compound; case; theory; remark; reactive adsorption energy from the gas (negative if exothermic) [eV]
clean p(2×2) Si(100) with tilted (buckled) surface dimers and adsorbed GaCl₃; coverage 0.85 per nm², reacted: split into Ga (on Si) and 3 × Cl (on Si), 3 Ga-Cl bonds opened; r2SCAN+rVV10; "this method missed its lab check; counts from the monomer, though the vapour can be largely dimers; other products may be lower"; -3.69
AlMe3 adsorbed on α-quartz SiO2(0001) with 9.7 F per nm²; coverage 0.70 per nm², reacted: split into AlC2H6F (with F from the surface, on F) and CH3 (on Si), 1 Al-C bond opened; RPBE-D3//r2SCAN+rVV10; "not checked against measurements; counts from the monomer, though the vapour can be largely dimers; other products may be lower"; -1.16